Q: What does HSE06 hybrid DFT give for Y4MgV3O12(001) (P-1, No. 2) (top layer 1.5 O (out of 2 O), then MgV, from the bulk band edges)?
A: The CBM depth below vacuum is 2.94 eV.